According to r2SCAN meta-GGA, VTeS (P2/m) (no spin) has a calculated bandgap energy of 0.00 eV.